compound	space group	functional	electron count per formula unit in the interstitial region
AgBa2Si	R3m	r2SCAN+rVV10	0.19